carbon (Fd3̄m), substitutional iridium dopant
functional: HSE06
no-phonon line energy for hole trapping by the defect in charge state 0: 3.19 eV
reorganization energy for hole capture by the q = 0 defect: 0.31 eV
average phonon energy for hole capture in charge state 0: 95 meV
Huang–Rhys factor (lower bound) for hole capture in the 0 charge state: 3.2
classical barrier ΔE_b for non-radiative hole capture in the 0 charge state: 6.76 eV
luminescence band maximum for radiative capture of a hole by the defect with charge 0: 2.88 eV

GaAl7N8 (Cm), C on Al's site, an ordered alloy, on the 4b site with 4 N neighbours at a mean 1.89 Å
functional: r²SCAN with HSE06 band edges
remark: this method missed its lab check on levels
no-phonon line energy for hole trapping by the defect in charge state 0: 3.68 eV
reorganization energy for hole capture by the q = 0 defect: 1.07 eV
average phonon energy for hole capture in charge state 0: 72 meV
Huang–Rhys factor (lower bound) for hole capture in the 0 charge state: 14.8
classical barrier ΔE_b for non-radiative hole capture in the 0 charge state: 1.59 eV
emission FWHM at 300 K for hole capture in charge state 0: 0.70 eV

α-aluminum oxide (R3̄c), titanium interstitial defect
functional: HSE06
remark: a lower state may be missing; the guest may have taken a host atom's site; this method missed its lab check on levels
no-phonon line energy for hole trapping by the defect in charge state +2: 4.99 eV
reorganization energy for hole capture by the q = +2 defect: 2.19 eV
luminescence band maximum for radiative capture of a hole by the defect with charge +2: 2.80 eV
emission FWHM at 300 K for hole capture in charge state +2: 0.96 eV

alpha-silicon nitride (P31c), tantalum interstitial defect
functional: r²SCAN with HSE06 band edges
remark: a lower state may be missing
ZPL (e⁻ capture at q = +2): 3.35 eV
relaxation energy E_rel (electron capture, initial charge +2): 0.53 eV
mean phonon energy of the q → q − 1 electron-capture transition with q = +2: 82 meV
lower limit of the Huang-Rhys parameter for electron capture at q = +2: 6.5
classical NMP barrier (e⁻ capture, initial charge state +2): 3.77 eV
emission FWHM at 300 K for electron capture in charge state +2: 0.51 eV

zircon-type hafnium orthosilicate, yttrium incorporated on the hafnium sublattice
functional: DD-RSH-CAM
remark: a lower state may be missing; a charge may not be stable; this method missed its lab check on levels
ZPL (e⁻ capture at q = 0): 7.37 eV
relaxation energy E_rel (electron capture, initial charge 0): 1.47 eV
mean phonon energy of the q → q − 1 electron-capture transition with q = 0: 77 meV
lower limit of the Huang-Rhys parameter for electron capture at q = 0: 19.1
classical NMP barrier (e⁻ capture, initial charge state 0): 5.92 eV
free-to-bound emission peak (radiative electron capture, initial q = 0): 5.90 eV

3C-silicon carbide, lead incorporated on the carbon sublattice
functional: r²SCAN with HSE06 band edges
no-phonon line energy for hole trapping by the defect in charge state 0: 1.29 eV
reorganization energy for hole capture by the q = 0 defect: 0.31 eV
average phonon energy for hole capture in charge state 0: 77 meV
Huang–Rhys factor (lower bound) for hole capture in the 0 charge state: 4.1
classical barrier ΔE_b for non-radiative hole capture in the 0 charge state: 0.76 eV
emission FWHM at 300 K for hole capture in charge state 0: 0.38 eV

rutile SnO2 (P42/mnm), B on O's site
functional: r²SCAN with HSE06 band edges
remark: an unsure finite-size correction
ZPL (e⁻ capture at q = +4): 1.46 eV
relaxation energy E_rel (electron capture, initial charge +4): 0.72 eV
mean phonon energy of the q → q − 1 electron-capture transition with q = +4: 36 meV
lower limit of the Huang-Rhys parameter for electron capture at q = +4: 19.9
classical NMP barrier (e⁻ capture, initial charge state +4): 0.20 eV
emission FWHM at 300 K for electron capture in charge state +4: 0.49 eV

corundum-type gallium(III) oxide, niobium incorporated on the gallium sublattice
functional: HSE06
no-phonon line energy for hole trapping by the defect in charge state +1: 3.76 eV
reorganization energy for hole capture by the q = +1 defect: 1.12 eV
average phonon energy for hole capture in charge state +1: 78 meV
Huang–Rhys factor (lower bound) for hole capture in the +1 charge state: 14.5
classical barrier ΔE_b for non-radiative hole capture in the +1 charge state: 1.55 eV
luminescence band maximum for radiative capture of a hole by the defect with charge +1: 2.64 eV

baddeleyite-type hafnia, copper interstitial defect
functional: HSE06
remark: a lower state may be missing; this method missed its lab check on levels
ZPL (e⁻ capture at q = +2): 3.24 eV
relaxation energy E_rel (electron capture, initial charge +2): 1.51 eV
mean phonon energy of the q → q − 1 electron-capture transition with q = +2: 62 meV
classical NMP barrier (e⁻ capture, initial charge state +2): 0.50 eV
free-to-bound emission peak (radiative electron capture, initial q = +2): 1.73 eV
emission FWHM at 300 K for electron capture in charge state +2: 0.79 eV

zinc-blende GaAs (F-43m), Br on As's site
functional: DD-RSH-CAM
remark: not converged with the cell's size; a charge may not be stable
no-phonon line energy for hole trapping by the defect in charge state +1: 1.31 eV
reorganization energy for hole capture by the q = +1 defect: 0.12 eV
luminescence band maximum for radiative capture of a hole by the defect with charge +1: 1.19 eV
emission FWHM at 300 K for hole capture in charge state +1: 0.19 eV

germanium-I, ruthenium interstitial defect
functional: HSE06
remark: an unsure finite-size correction; a lower state may be missing; a charge may not be stable; this method missed its lab check on levels
ZPL (e⁻ capture at q = 0): 0.38 eV
relaxation energy E_rel (electron capture, initial charge 0): 0.30 eV
mean phonon energy of the q → q − 1 electron-capture transition with q = 0: 16 meV
lower limit of the Huang-Rhys parameter for electron capture at q = 0: 18.5
classical NMP barrier (e⁻ capture, initial charge state 0): 0.01 eV

cubic gallium(III) phosphide, cobalt interstitial defect
functional: DD-RSH-CAM
remark: a lower state may be missing; this method missed its lab check on levels
ZPL (e⁻ capture at q = +2): 1.81 eV
relaxation energy E_rel (electron capture, initial charge +2): 0.31 eV
free-to-bound emission peak (radiative electron capture, initial q = +2): 1.50 eV
emission FWHM at 300 K for electron capture in charge state +2: 0.30 eV

silicon carbodiimide nitride (Aea2), oxygen incorporated on the nitrogen sublattice, on the 8b site with 1 C neighbours at a mean 1.21 Å
functional: DD-RSH-CAM
remark: this method missed its lab check on levels
no-phonon line energy for hole trapping by the defect in charge state 0: 3.88 eV
reorganization energy for hole capture by the q = 0 defect: 2.75 eV
average phonon energy for hole capture in charge state 0: 106 meV
Huang–Rhys factor (lower bound) for hole capture in the 0 charge state: 26.0
classical barrier ΔE_b for non-radiative hole capture in the 0 charge state: 0.12 eV

YAl₃N₄ (Cm), molybdenum incorporated on the aluminum sublattice, an ordered alloy, on the 2a site with 4 N neighbours at a mean 1.95 Å
functional: r²SCAN with HSE06 band edges
no-phonon line energy for hole trapping by the defect in charge state +1: 2.14 eV
reorganization energy for hole capture by the q = +1 defect: 1.15 eV
average phonon energy for hole capture in charge state +1: 58 meV
classical barrier ΔE_b for non-radiative hole capture in the +1 charge state: 0.21 eV
emission FWHM at 300 K for hole capture in charge state +1: 0.68 eV

diamond cubic silicon (Fd3̄m), substitutional gold dopant
functional: DD-RSH-CAM
ZPL (e⁻ capture at q = +1): 0.72 eV

zinc telluride (F4̄3m), tin incorporated on the zinc sublattice
functional: r²SCAN+rVV10 with HSE06 band edges
ZPL (e⁻ capture at q = +1): 1.28 eV
relaxation energy E_rel (electron capture, initial charge +1): 0.46 eV
emission FWHM at 300 K for electron capture in charge state +1: 0.37 eV

rhombohedral LAO (R3̄c), carbon incorporated on the aluminum sublattice
functional: DD-RSH-CAM
remark: a charge may not be stable; this method missed its lab check on levels
no-phonon line energy for hole trapping by the defect in charge state 0: 5.08 eV
reorganization energy for hole capture by the q = 0 defect: 2.23 eV
average phonon energy for hole capture in charge state 0: 99 meV
Huang–Rhys factor (lower bound) for hole capture in the 0 charge state: 22.6
classical barrier ΔE_b for non-radiative hole capture in the 0 charge state: 0.91 eV
luminescence band maximum for radiative capture of a hole by the defect with charge 0: 2.85 eV

magnesia (Fm3̄m), zinc interstitial defect
functional: DD-RSH-CAM
remark: a lower state may be missing; this method missed its lab check on levels
no-phonon line energy for hole trapping by the defect in charge state +1: 6.47 eV
reorganization energy for hole capture by the q = +1 defect: 1.91 eV
average phonon energy for hole capture in charge state +1: 61 meV
classical barrier ΔE_b for non-radiative hole capture in the +1 charge state: 2.74 eV
luminescence band maximum for radiative capture of a hole by the defect with charge +1: 4.57 eV
emission FWHM at 300 K for hole capture in charge state +1: 0.88 eV

α-germanium monoselenide, nickel interstitial defect
functional: DD-RSH-CAM
remark: a lower state may be missing; a charge may not be stable; this method missed its lab check on levels
no-phonon line energy for hole trapping by the defect in charge state +1: 1.07 eV
reorganization energy for hole capture by the q = +1 defect: 0.73 eV

rhombohedral yttrium oxyfluoride, tantalum interstitial defect
functional: r²SCAN with HSE06 band edges
remark: a lower state may be missing; an unsure finite-size correction
no-phonon line energy for hole trapping by the defect in charge state +2: 3.55 eV
reorganization energy for hole capture by the q = +2 defect: 0.81 eV
average phonon energy for hole capture in charge state +2: 59 meV
Huang–Rhys factor (lower bound) for hole capture in the +2 charge state: 13.6
classical barrier ΔE_b for non-radiative hole capture in the +2 charge state: 2.34 eV
emission FWHM at 300 K for hole capture in charge state +2: 0.57 eV

hexagonal boron nitride, palladium incorporated on the boron sublattice
functional: HSE06
no-phonon line energy for hole trapping by the defect in charge state -1: 2.90 eV
reorganization energy for hole capture by the q = -1 defect: 0.46 eV
average phonon energy for hole capture in charge state -1: 108 meV
Huang–Rhys factor (lower bound) for hole capture in the -1 charge state: 4.3
classical barrier ΔE_b for non-radiative hole capture in the -1 charge state: 3.21 eV
luminescence band maximum for radiative capture of a hole by the defect with charge -1: 2.44 eV

monoclinic arsenic selenide (P2₁/c), germanium incorporated on the selenium sublattice, on the 4e site with 2 As neighbours at a mean 2.43 Å
functional: r²SCAN+rVV10 with HSE06 band edges
no-phonon line energy for hole trapping by the defect in charge state -1: 1.14 eV
reorganization energy for hole capture by the q = -1 defect: 0.60 eV
average phonon energy for hole capture in charge state -1: 7 meV
Huang–Rhys factor (lower bound) for hole capture in the -1 charge state: 79.8
classical barrier ΔE_b for non-radiative hole capture in the -1 charge state: 0.12 eV
emission FWHM at 300 K for hole capture in charge state -1: 0.42 eV

ZnInGaO4 (R3m), Na on Ga's site
functional: HSE06
ZPL (e⁻ capture at q = -1): 1.64 eV
relaxation energy E_rel (electron capture, initial charge -1): 1.06 eV
mean phonon energy of the q → q − 1 electron-capture transition with q = -1: 45 meV
lower limit of the Huang-Rhys parameter for electron capture at q = -1: 23.4
classical NMP barrier (e⁻ capture, initial charge state -1): 0.08 eV

Pb2ZrTiO6 (R3m), interstitial Zn
functional: HSE06
remark: a lower state may be missing; this method missed its lab check on levels
no-phonon line energy for hole trapping by the defect in charge state +1: 3.15 eV
reorganization energy for hole capture by the q = +1 defect: 0.88 eV
average phonon energy for hole capture in charge state +1: 76 meV
classical barrier ΔE_b for non-radiative hole capture in the +1 charge state: 1.46 eV
luminescence band maximum for radiative capture of a hole by the defect with charge +1: 2.27 eV
emission FWHM at 300 K for hole capture in charge state +1: 0.64 eV

HZO (Cmmm), yttrium incorporated on the zirconium sublattice
functional: DD-RSH-CAM
remark: a lower state may be missing; this method missed its lab check on levels
ZPL (e⁻ capture at q = 0): 5.15 eV
relaxation energy E_rel (electron capture, initial charge 0): 1.61 eV
mean phonon energy of the q → q − 1 electron-capture transition with q = 0: 48 meV
lower limit of the Huang-Rhys parameter for electron capture at q = 0: 33.2
classical NMP barrier (e⁻ capture, initial charge state 0): 1.95 eV
free-to-bound emission peak (radiative electron capture, initial q = 0): 3.54 eV

2H-WS2 (P63/mmc), I on S's site
functional: HSE06
remark: this method missed its lab check on levels
no-phonon line energy for hole trapping by the defect in charge state 0: 1.16 eV
reorganization energy for hole capture by the q = 0 defect: 0.11 eV
average phonon energy for hole capture in charge state 0: 24 meV
Huang–Rhys factor (lower bound) for hole capture in the 0 charge state: 4.7
classical barrier ΔE_b for non-radiative hole capture in the 0 charge state: 2.42 eV
luminescence band maximum for radiative capture of a hole by the defect with charge 0: 1.05 eV

2H-MoS2 (P63/mmc), Si on S's site
functional: DD-RSH-CAM
remark: not converged with the cell's size
ZPL (e⁻ capture at q = 0): 1.00 eV
relaxation energy E_rel (electron capture, initial charge 0): 0.09 eV
mean phonon energy of the q → q − 1 electron-capture transition with q = 0: 41 meV
lower limit of the Huang-Rhys parameter for electron capture at q = 0: 2.2
classical NMP barrier (e⁻ capture, initial charge state 0): 2.27 eV
free-to-bound emission peak (radiative electron capture, initial q = 0): 0.91 eV

2H-molybdenum diselenide, tantalum interstitial defect
functional: r²SCAN+rVV10 with HSE06 band edges
remark: a lower state may be missing
no-phonon line energy for hole trapping by the defect in charge state -1: 0.78 eV

CuAu-ordered GaAlAs2 (P-4m2), Ru on Al's site, an ordered alloy
functional: r²SCAN with HSE06 band edges
ZPL (e⁻ capture at q = +1): 0.93 eV
relaxation energy E_rel (electron capture, initial charge +1): 0.19 eV
mean phonon energy of the q → q − 1 electron-capture transition with q = +1: 24 meV
lower limit of the Huang-Rhys parameter for electron capture at q = +1: 7.8
classical NMP barrier (e⁻ capture, initial charge state +1): 0.73 eV
emission FWHM at 300 K for electron capture in charge state +1: 0.24 eV

wurtzite gallium(III) nitride, titanium interstitial defect
functional: DD-RSH-CAM
remark: a lower state may be missing; this method missed its lab check on levels
no-phonon line energy for hole trapping by the defect in charge state +2: 2.25 eV
reorganization energy for hole capture by the q = +2 defect: 0.94 eV
average phonon energy for hole capture in charge state +2: 63 meV
classical barrier ΔE_b for non-radiative hole capture in the +2 charge state: 0.46 eV
luminescence band maximum for radiative capture of a hole by the defect with charge +2: 1.31 eV
emission FWHM at 300 K for hole capture in charge state +2: 0.63 eV

B4 zinc(II) oxide, arsenic incorporated on the oxygen sublattice
functional: r²SCAN with HSE06 band edges
remark: this method missed its lab check on levels
no-phonon line energy for hole trapping by the defect in charge state -1: 2.00 eV
reorganization energy for hole capture by the q = -1 defect: 0.52 eV
average phonon energy for hole capture in charge state -1: 49 meV
Huang–Rhys factor (lower bound) for hole capture in the -1 charge state: 10.7
classical barrier ΔE_b for non-radiative hole capture in the -1 charge state: 1.04 eV
emission FWHM at 300 K for hole capture in charge state -1: 0.44 eV

cubic Y2O3 (Ia-3), interstitial Ru
functional: DD-RSH-CAM
remark: a lower state may be missing; this method missed its lab check on levels
ZPL (e⁻ capture at q = +3): 4.47 eV
relaxation energy E_rel (electron capture, initial charge +3): 1.03 eV
mean phonon energy of the q → q − 1 electron-capture transition with q = +3: 62 meV
lower limit of the Huang-Rhys parameter for electron capture at q = +3: 16.6
classical NMP barrier (e⁻ capture, initial charge state +3): 2.86 eV
free-to-bound emission peak (radiative electron capture, initial q = +3): 3.44 eV